When a (010)-oriented Bi4AsTe4I surface [C2/m] (6.5 Å film) is calculated with PBE, the electron affinity χ is 4.8 eV. When a two-dimensional structure of Mg2H2O3 [P-3m1] (2 layers) is calculated with PBE+D3(BJ), the electron affinity χ is 1.0 eV. When a sheet of BiSbTe3 [P2/m] (2 layers) is calculated with PBE+D3, the electron affinity χ is 4.4 eV. When a two-dimensional structure of Ge2SeTe [Pmc2_1] (2 layers) is calculated with HSE06@PBE (remark: doubtful: the cells may differ in a second way, such as a distortion that only some of them made, so their differences needn't come from the stated change), the electron affinity χ is 3.4 eV. When a (010)-oriented GaAl2PAs2 surface [Imm2] (6.0 Å film) is calculated with HSE06@PBE, the electron affinity χ is 4.6 eV. When a (11-20)-oriented BaNa2S2 surface [P-3m1] (9.1 Å film) is calculated with HSE06@PBE, the electron affinity χ is 1.7 eV. We ran PBE+D3(BJ) on a sheet of 3R-MoSSe [R3m] (1 layer) (remark: doubtful) and found that its electron affinity χ is 3.6 eV. We ran PBEsol on a (010)-oriented InGa2As3 surface [Cmc2_1] (10.6 Å film) and found that its electron affinity χ is 4.1 eV.